Calculated properties

a collision-limit estimate on ωB97M(2)//PBE0-D3(BJ) predicts that the gas-phase reaction Zr(OMe)4 → Zr(OMe)3 + OMe (remark: not checked against measurements) has an upper-bound log10 k(p→∞) at 200 °C, with k in s⁻¹ of -31.6, an upper-bound log10 k(p→∞) at 300 °C, with k in s⁻¹ of -22.5 and an upper-bound log10 k(p→∞) at 400 °C, with k in s⁻¹ of -16.1.